Formula	Space group	Case	Theory	Electronic DOS in a window of about ±0.4 eV centered on the Fermi energy [states/eV per atom]
orthorhombic vanadium titanium niobium silicide (VTi₂NbSi₈)	Amm2, no. 38	lattice fixed to that of HfTi₂NbSi₈	DFT-PBEsol	0.472